Simulation summary

PBEsol run on Cs4Pt2S2TeSe [Cm], at 6 GPa (remark: without LO-TO splitting) finished: highest phonon wavenumber at q = 0 (without LO–TO splitting) = 346 cm-1
PBEsol run on ScGa4AlN6 [P3m1] finished: volume per atom = 11.7 Å³ per atom
r2SCAN run on CdHgS2 [P3m1], 3/3 SL finished: κl,avg (300 K) = 1.511 W/m-K, κL (⊥ c, 300 K) = 1.805 W/m-K, direction-averaged lattice contribution to the thermal conductivity at 300 K with every element isotopically pure = 1.535 W/m-K
r2SCAN run on AuRhIn2 [P4/mmm] finished: mass density = 12.23 g/cm^3, average nearest-neighbour interatomic distance = 2.859 Å, unit cell dimension a = 4.649 Å, lattice parameter c = 3.328 Å, mean Au-site bond distance (CN = 8) = 2.859 Å
HSE06 run on MgGeP2 [I-42d] finished: calculated Eg = 2.12 eV [observed: MgGeP2 (sphalerite, F-43m): band gap 2.0 eV]
MACE-MPA-0 (machine-learned potential) run on InB3P4 [P-4m2] finished: volume per atom = 14.4 Å³ per atom
r²SCAN+SOC run on Be2Zn4Se2Te3S [Cm] (remark: doubtful: it includes the strain energy of another functional's geometry) finished: ΔEf = -0.68 eV atom⁻¹
rMS-RPBEl run on ScMnNiPt [F-43m], at the lattice parameters of ScMnRhPt finished: N(E) within ~0.2 eV of EF = 0.653 states/eV per atom, average Fermi velocity = 5.143 10⁵ m/s, degree of spin polarisation around EF = -21.42 %, largest on-site spin moment = 4.079 Bohr magnetons
PET-MAD-S 1.6+D3(BJ) (machine-learned potential) run on Ga2Al4P3As3 [P-4m2] finished: volume per atom = 21.3 Å³ per atom
PET-MAD-S 1.6 (machine-learned potential) run on LiYRhAs [F-43m] finished: frequency of the lowest Γ-point optical mode (negative values denote imaginary frequencies) = 106.3 cm-1
r²SCAN+rVV10 run on Zr6BSi2 [P-62m] finished: ΔEf = -0.69 eV atom⁻¹
r2SCAN run on Na2LiSb [F-43m] finished: hole conductivity effective mass (directional harmonic mean) = 0.303 m_e